Simulation summary

* phenacite-type Ge3N4, Cu_i[0], 28-atom cell, Ge-rich: SCAN (remark: doubtful: it includes the strain energy of another functional's geometry) formation enthalpy 3.7 eV
* C3NbSi2 [P3m1], Si_Nb[0], 24-atom cell, from the pure elements: BLYP formation enthalpy 0.0 eV
* Cd3SeTe2 [C2], Cu_i[0], 24-atom cell, from the pure elements: optB88-vdW (remark: doubtful: it includes the strain energy of another functional's geometry) formation enthalpy 0.9 eV
* Si2Y [P6/mmm], C_i[0], 24-atom cell, Y-rich: PBEsol formation enthalpy 1.7 eV
* ordered Zr0.75Ti0.25O2 [I-42m], Ti_i[0], 24-atom cell, from the pure elements: PBEsol formation enthalpy 0.9 eV
* Sn5SiGe6 [P31m], neutral Sn vacancy (site 2 of 2), 36-atom cell, from the pure elements: r²SCAN (remark: doubtful) formation enthalpy 2.0 eV
* CoNiSi4 [P4/mmm], C_i[0], 24-atom cell, from the pure elements: PBEsol formation enthalpy 4.2 eV
* Ge3Se2SnTe2 [Pm], Sn_Te[0] (6-fold site), 32-atom cell, from the pure elements: RPBE (remark: doubtful: it includes the strain energy of another functional's geometry) formation enthalpy 1.4 eV
* W2As3 [C2/m], neutral W vacancy (6-fold site), 30-atom cell, As-rich: PBEsol formation enthalpy 1.5 eV
* C2ScTa [R-3m], N_i[0], 28-atom cell, from the pure elements: PBEsol formation enthalpy 2.8 eV
* GeSSeSn [R3m], V_Sn[0], 28-atom cell, from the pure elements: r²SCAN (remark: doubtful: it relaxed to a cell whose proportions differ from the given one's by over 8%) formation enthalpy 0.7 eV
* zinc-blende ZnS [F-43m], neutral Zn vacancy, 32-atom cell, S-rich: SevenNet-0 (machine-learned potential) formation enthalpy 1.6 eV
* AgF2H [R-3m], F_i[0], 52-atom cell, from the pure elements: PBE formation enthalpy -1.0 eV
* S2SeZn3 [P3m1], V_Se[0] (site 1 of 2), 36-atom cell, from the pure elements: PBEsol formation enthalpy 3.2 eV
* In5AlN6 [P3m1], neutral N vacancy (site 4 of 6), 36-atom cell, from the pure elements: PBE formation enthalpy 1.9 eV
* As4BaCd4Sr [P-3m1], Cd_As[0] (4-fold site), 30-atom cell, from the pure elements: r²SCAN formation enthalpy 2.9 eV
* spinel In2MgO4 [Fd-3m], V_Mg[0], 28-atom cell, from the pure elements: AM05 (remark: doubtful: it includes the strain energy of another functional's geometry) formation enthalpy 8.9 eV
* Al3N6Sc2Y [C2/m], V_N[0] (site 2 of 2), 36-atom cell, from the pure elements: SevenNet-0 (machine-learned potential) formation enthalpy 3.4 eV
* CHf2N7Ti6 [I4/mmm], V_Hf[0], 32-atom cell, from the pure elements: LDA (remark: doubtful: it includes the strain energy of another functional's geometry) formation enthalpy 5.5 eV
* AlB2-type B2Mn, B_i[0], 24-atom cell, B-rich: revTPSS (remark: doubtful: it includes the strain energy of another functional's geometry) formation enthalpy 4.1 eV
* HfNTi [Cmmm], V_N[0] (next to 2 Hf and 4 Ti), 24-atom cell, from the pure elements: r²SCAN formation enthalpy 4.3 eV
* MgS3Zn2 [P3m1], V_S[0] (next to 4 Zn), 24-atom cell, from the pure elements: PBEsol formation enthalpy 3.8 eV
* trigonal Se [P3221], neutral Se vacancy, 27-atom cell, from the pure elements: PBEsol (remark: doubtful) formation enthalpy 1.2 eV
* Al4CuPt3 [R3], V_Cu[0], 32-atom cell, from the pure elements: PBE (remark: doubtful: it includes the strain energy of another functional's geometry) formation enthalpy 0.1 eV
* AlGa2InO6 [R3], V_In[0], 40-atom cell, from the pure elements: PBE formation enthalpy 7.4 eV
* Ge3SiO8 [C2], neutral O vacancy (site 4 of 4), 24-atom cell, from the pure elements: SCAN (remark: doubtful: it includes the strain energy of another functional's geometry) formation enthalpy 3.3 eV
* orthorhombic PtSi [Pnma], neutral Pt vacancy, 32-atom cell, Pt-rich: optB88-vdW (remark: doubtful: it includes the strain energy of another functional's geometry) formation enthalpy 1.1 eV
* ClFeP [Pmn2_1], P_Cl[0], 24-atom cell, from the pure elements: PBE formation enthalpy 0.6 eV
* TiMoAl6 [C2/m], neutral Al vacancy (next to 8 Al, 1 Mo and 3 Ti), 24-atom cell, from the pure elements: PBEsol formation enthalpy 2.3 eV
* Si5C4Ge [Cm], neutral C vacancy (site 2 of 2), 30-atom cell, from the pure elements: PET-OMat-S (machine-learned potential) formation enthalpy 3.3 eV
* Cu3N [Pm-3m], neutral N vacancy, 32-atom cell, N-rich: MACE-MPA-0+D3(BJ) (machine-learned potential) formation enthalpy 0.5 eV
* ordered Ca0.5Sr0.5F2 [R-3m], V_F[0] (10-fold site), 24-atom cell, from the pure elements: PBEsol formation enthalpy 6.5 eV